Cu2InAlO4 [P-3m1, no. 164], (11-20)-oriented surface, t_film = 6.2 Å by PBE → mean distance to the closest neighbouring atom 1.871 Å, film thickness (nucleus to nucleus) 5.205 Å, separation of the closest pair of atoms 1.819 Å
HfTiNbN3 [I4mm], (110) surface, 8.7 Å film by PBEsol → mean distance to the closest neighbouring atom 2.105 Å, film thickness (nucleus to nucleus) 6.989 Å, separation of the closest pair of atoms 2.025 Å
Ta2O5 [Cmmm, no. 65], (110)-oriented surface, t_film = 11.1 Å by PBEsol → mean distance to the closest neighbouring atom 1.895 Å, film thickness (nucleus to nucleus) 9.509 Å
LaSb2 [Cmce, no. 64], (110)-oriented surface, t_film = 4.4 Å by PBEsol → mean distance to the closest neighbouring atom 2.982 Å, film thickness (nucleus to nucleus) 5.105 Å, separation of the closest pair of atoms 2.837 Å
CdZnSe2 [Cm], (010) surface, 8.3 Å film by PBEsol → mean distance to the closest neighbouring atom 2.452 Å, film thickness (nucleus to nucleus) 6.928 Å, separation of the closest pair of atoms 2.373 Å
rock-salt KCl [Fm-3m], (001) surface, 15.6 Å film by PBEsol → mean distance to the closest neighbouring atom 3.102 Å, film thickness (nucleus to nucleus) 12.49 Å, separation of the closest pair of atoms 3.088 Å
PdAg3 [P-6m2, no. 187], (11-20)-oriented surface, t_film = 7.0 Å by r2SCAN → mean distance to the closest neighbouring atom 2.761 Å, film thickness (nucleus to nucleus) 5.696 Å, separation of the closest pair of atoms 2.629 Å
hexagonal Y2O3 [P-3m1, no. 164], (11-20)-oriented surface, t_film = 3.7 Å by PBE → mean distance to the closest neighbouring atom 2.121 Å, film thickness (nucleus to nucleus) 2.068 Å, separation of the closest pair of atoms 2.097 Å
Au2Al, (110) film, about 9 Å thick, with Hf for the outermost Al by LDA → mean distance to the closest neighbouring atom 2.707 Å, thickness between the outermost atoms 7.176 Å, substituent–host nearest-neighbor distance in the film 2.748 Å
TaNbRu2 [P4/mmm, no. 123], (110)-oriented surface, t_film = 6.5 Å by PBE → mean distance to the closest neighbouring atom 2.666 Å, film thickness (nucleus to nucleus) 4.481 Å, separation of the closest pair of atoms 2.618 Å
TaNbCN [Cm], (010) surface, 6.0 Å film by PBE → mean distance to the closest neighbouring atom 2.109 Å, film thickness (nucleus to nucleus) 4.279 Å, separation of the closest pair of atoms 2.019 Å
lautite (CuAsS) [Pnma, no. 62], (100)-oriented surface, t_film = 22.3 Å by LDA → mean distance to the closest neighbouring atom 2.233 Å, film thickness (nucleus to nucleus) 20.68 Å, separation of the closest pair of atoms 2.177 Å